Calculated properties

- orthorhombic InO3Sc in Ibca, #73, neutral vacant oxygen site, O-rich: DFT-r2SCAN formation energy E_f 4.82 eV
- trigonal GaHfSc2 in P-3m1, #164: DFT-r2SCAN ρ 6.74 g/cm3, ΔE vs. competing phases 58 meV atom⁻¹, E_coh 4.66 eV/atom, N(EF) 0.86 per eV per atom
- cubic ordered Ge0.125Si0.875 in P-43m, #215: DFT-r2SCAN ρ 2.74 g/cm3, ΔE vs. competing phases 4 meV atom⁻¹, E_coh 4.57 eV/atom
- Ce2Ni4Al3 in Cmce, (010) surface, no spin: DFT-r2SCAN E_surf 1.42 J/m^2
- trigonal P9U2Zr6(2-1-12) surface in P-31m, #162: DFT-r2SCAN E_surf 0.87 J/m^2
- monoclinic F8PdPt in C2, #5: r2SCAN+rVV10 bulk modulus B 49 GPa
- tetragonal ordered Zr0.2Ti0.8N in I4/m, #87: DFT-PBEsol magnetic moment 0.00 μ_B/atom
- tetragonal Ni12P5(132) surface in I4/m, #87, spin polarisation off: DFT-r2SCAN vacuum work function 4.87 eV
- trigonal In2Pt9Ta in P-3m1, #164: DFT-r2SCAN shear modulus μ 88 GPa, elastic modulus 234 GPa
- D022 Ni3W: DFT-r2SCAN theoretical E_gap 0.00 eV
- tetragonal HfIr2Pt4Ti in I4/mmm, #139: DFT-r2SCAN theoretical E_gap 0.00 eV
- rhombohedral C6Hf5O2W2 in R-3m, #166: DFT-r2SCAN bulk modulus B 143 GPa
- monoclinic Cu2O7W2 in P2_1/c, #14: DFT-r2SCAN ρ 6.76 g/cm3, ΔE vs. competing phases 79 meV atom⁻¹, E_coh 5.71 eV/atom
- triclinic Al3Fe10Pt17 in P-1, #2: DFT-r2SCAN ρ 15.35 g/cm3, ΔE vs. competing phases 58 meV atom⁻¹, E_coh 5.58 eV/atom, N(EF) 0.50 per eV per atom
- tetragonal Ba4O8Se2Zr3 in I4/mmm, #139: DFT-r2SCAN shear modulus μ 63 GPa, elastic modulus 155 GPa
- monoclinic CoGeSe(100) surface in P2_1/c, #14: DFT-r2SCAN (remark: on (100), next to Co and Se) ΔE‡_diss from H2(g) (r²SCAN) 0.9 eV, r2SCAN activation energy for dissociation of adsorbed H2 1.49 eV, r2SCAN TS energy for H2 dissociation relative to the gas-phase molecule and clean surface 0.90 eV, DFT-r2SCAN energy of side-by-side H2 dissociation products 0.24 eV
- CsAlTa4Te4 in Immm: r2SCAN+rVV10 V/N 29.0 Å^3/atom
- sulvanite-type Cu3S4Ta(110) surface in P-43m, #215: DFT-r2SCAN E_surf 0.65 J/m^2
- tetragonal Al7As16Ga8Tl in I-42m, #121: DFT-HSE06 theoretical E_gap 1.65 eV
- orthorhombic BMo3 in Cmcm, #63: DFT-r2SCAN bulk modulus B 287 GPa
- rhombohedral H6IrY in R-3m, #166: DFT-r2SCAN magnetic moment 0.00 μ_B/atom
- W3MoAs8Te8 in R3m: optB86b-vdW formation energy from the elements -0.05 eV/atom
- tetragonal AlLiPt2(112) surface in P4/mmm, #123: DFT-r2SCAN E_surf 1.68 J/m^2
- rhombohedral As2CdMgSe2Sr3 in R3m, #160: r2SCAN+rVV10 formation energy from the elements -1.60 eV/atom
- hexagonal Ca3Sc2Sn3(10-12) surface in P6_3/mcm, #193: DFT-r2SCAN vacuum work function 3.40 eV
- orthorhombic Ba10O13Ru2 in Cmmm, #65: DFT-r2SCAN magnetic moment 0.00 μ_B/atom
- Rb32ThTi7O32 in P1: r2SCANh formation energy from the elements -2.20 eV/atom
- rhombohedral Bi3Te5Tl2 in R-3m, #166: DFT-r2SCAN formation energy from the elements -0.27 eV/atom
- monoclinic AsCdLa2P3 in P2_1, #4: DFT-r2SCAN theoretical minimum direct energy gap 0.60 eV
- triclinic Be7CdGe8N16 in P1, #1: r2SCANh formation energy from the elements -0.64 eV/atom
- tetragonal MnSiSr in P4/nmm, #129: r2SCAN+rVV10 shear modulus μ 37 GPa, elastic modulus 90 GPa
- trigonal Hg3Mo8Se16 in P-3m1, #164, neutral vacant selenium site: r2SCAN+rVV10 change in net magnetic moment per vacancy 0.00 μ_B